PBEsol run on NaBiSe2 [Fd-3m] finished: calculated band-gap energy = 1.30 eV
optB88-vdW run on (100)-oriented Ti2Ni2GeSi surface [Pmn2_1], 3.7 Å film finished: calculated band-gap energy = 0.00 eV